Simulation summary

Task: estimate the r²SCAN result for Ta3SrBa4O12 (space group Im-3m).
Answer: absorption cross section per unit volume of a small sphere in water from 400 to 700 nm 0.75 μm²/μm³ and absorption cross section per unit volume of a small sphere in water from 700 to 1350 nm 3.1 μm²/μm³

Task: estimate the r²SCAN result for Sn3Pt4MgCa2 (space group P-4m2).
Answer: absorption cross section per unit volume of a small sphere in water from 400 to 700 nm 29 μm²/μm³ and absorption cross section per unit volume of a small sphere in water from 700 to 1350 nm 5.7 μm²/μm³

Q: What does r²SCAN give for Ag4Mg (space group C2/m)?
A: The absorption cross section per unit volume of a small sphere in water from 400 to 700 nm is 33 μm²/μm³ and the absorption cross section per unit volume of a small sphere in water from 700 to 1350 nm is 0.66 μm²/μm³.

Task: estimate the r²SCAN result for TiTaRh (space group C2/m).
Answer: absorption cross section per unit volume of a small sphere in water from 400 to 700 nm 11 μm²/μm³ and absorption cross section per unit volume of a small sphere in water from 700 to 1350 nm 4.6 μm²/μm³

Q: What does r²SCAN give for Ga3Au4Ba2Sb (space group P-4m2)?
A: The absorption cross section per unit volume of a small sphere in water from 400 to 700 nm is 21 μm²/μm³ and the absorption cross section per unit volume of a small sphere in water from 700 to 1350 nm is 5.2 μm²/μm³.

Task: estimate the r²SCAN result for YCo4Si6 (space group I-42m).
Answer: absorption cross section per unit volume of a small sphere in water from 400 to 700 nm 7.7 μm²/μm³ and absorption cross section per unit volume of a small sphere in water from 700 to 1350 nm 4.9 μm²/μm³

Q: What does r²SCAN give for Ga2Th (space group I4_1/amd)?
A: The absorption cross section per unit volume of a small sphere in water from 400 to 700 nm is 13 μm²/μm³ and the absorption cross section per unit volume of a small sphere in water from 700 to 1350 nm is 4.8 μm²/μm³.

Q: What does r²SCAN give for InZn2AuSr (space group I4mm)?
A: The absorption cross section per unit volume of a small sphere in water from 400 to 700 nm is 21 μm²/μm³ and the absorption cross section per unit volume of a small sphere in water from 700 to 1350 nm is 4.5 μm²/μm³.

Q: What does r²SCAN give for Sn2Au3Ca3 (space group Cmcm)?
A: The absorption cross section per unit volume of a small sphere in water from 400 to 700 nm is 24 μm²/μm³ and the absorption cross section per unit volume of a small sphere in water from 700 to 1350 nm is 6.8 μm²/μm³.

Task: estimate the r²SCAN result for Sc3Hg4Cd (space group R-3m).
Answer: absorption cross section per unit volume of a small sphere in water from 400 to 700 nm 17 μm²/μm³ and absorption cross section per unit volume of a small sphere in water from 700 to 1350 nm 5.6 μm²/μm³

Q: What does r²SCAN give for Pt2PdMg3Sc3 (space group P-62m)?
A: The absorption cross section per unit volume of a small sphere in water from 400 to 700 nm is 24 μm²/μm³ and the absorption cross section per unit volume of a small sphere in water from 700 to 1350 nm is 5.6 μm²/μm³.

Q: What does r²SCAN give for NbW2B4 (space group Immm)?
A: The absorption cross section per unit volume of a small sphere in water from 400 to 700 nm is 15 μm²/μm³ and the absorption cross section per unit volume of a small sphere in water from 700 to 1350 nm is 2.9 μm²/μm³.

Task: estimate the r²SCAN result for In4PdMg (space group I4/mcm).
Answer: absorption cross section per unit volume of a small sphere in water from 400 to 700 nm 10 μm²/μm³ and absorption cross section per unit volume of a small sphere in water from 700 to 1350 nm 3.3 μm²/μm³

Q: What does r²SCAN give for La3Ge4 (space group Immm)?
A: The absorption cross section per unit volume of a small sphere in water from 400 to 700 nm is 13 μm²/μm³ and the absorption cross section per unit volume of a small sphere in water from 700 to 1350 nm is 6.4 μm²/μm³.

Task: estimate the r²SCAN result for Rh4La2P3 (space group I-4m2).
Answer: absorption cross section per unit volume of a small sphere in water from 400 to 700 nm 15 μm²/μm³ and absorption cross section per unit volume of a small sphere in water from 700 to 1350 nm 5.6 μm²/μm³

Task: estimate the r²SCAN result for V8Os (space group I4/mmm).
Answer: absorption cross section per unit volume of a small sphere in water from 400 to 700 nm 9.2 μm²/μm³ and absorption cross section per unit volume of a small sphere in water from 700 to 1350 nm 5.2 μm²/μm³